Calculated properties

Q: What does r2SCAN give for N_i at the Σ3 (112)[1$\bar{1}$0] STGB in CsCl-type RuAl (2.29 solute atoms per nm²)?
A: The minimum N-Al internuclear distance is 1.97 Å, the minimum N-Ru internuclear distance is 1.99 Å, the net atomic charge of the N solute from Bader analysis is -1.63 e and the GB expansion along the plane normal, referenced to the clean GB is 0.12 Å.

Q: What does r2SCAN give for the substitutional-interstitial Ti-N pair (Ti on the Al site) in aluminum (Al) (Fm$\bar{3}$m) (108-site supercell, 1.92 Å apart, sharing 3 host neighbours, N beside 3 Al)?
A: The shortest nitrogen-aluminum distance is 1.85 Å.

Q: What does r2SCAN give for N in an interstitial position (N$_\text{i}$) in titanium aluminide (TiAl) (P4/mmm) (most stable site, N next to 2 Al and 4 Ti) (remark: run without spin, though r2SCAN would give the crystal moments)?
A: The shortest nitrogen-aluminum distance is 2.04 Å, the shortest nitrogen-titanium distance is 2.06 Å and the N offset from the nearest ideal Ti position is 1.99 Å.

Task: estimate the r2SCAN result for N trapped at a vacancy of Al in RhAl (Pm-3m) (N next to 4 Al and 1 Rh, one Rh atom moved from its own site to a site of Al).
Answer: shortest nitrogen-aluminum distance 1.92 Å, shortest nitrogen-rhodium distance 2.08 Å and off-center displacement of N from the vacancy at the nearest ideal Rh site 1.20 Å

Task: estimate the r2SCAN result for N migration by the interstitial mechanism in PtAl2 (Fm-3m) (at the highest saddle for diffusion in three dimensions, N next to 2 Al and 1 Pt).
Answer: shortest nitrogen-aluminum distance 1.81 Å, shortest nitrogen-platinum distance 2.15 Å, N offset from the nearest ideal Al position 1.60 Å and N hop length 1.44 Å